Simulation summary

DFT (r2SCAN) gives an O atom (bonded to 3 In; 3.41 Å from the defect) at an O vacancy holding one H (charge -1; as H on metal; the missing O was bonded to 2 In and 1 Ga; nearest metals Ga at 1.9 Å, In at 2.0 Å, In at 2.2 Å, Zn at 3.3 Å and Zn at 3.4 Å) in a-InGaZnO₄ at a low density of 4.75 g/cm³ (remark: such values missed their lab check; a learned potential made the glass; the structure isn't a minimum in HSE06; metals trap two of the electrons, and in HSE06 such forms are almost never as stable as charge +1) a ¹⁷O quadrupolar coupling constant C_Q of 5.21 MHz and a η (EFG) of 0.42.